Calculated properties

## SrH2PbO2Br2 [Cm, #8]
rMS-RPBEl results
energy of formation: -1.42 eV/atom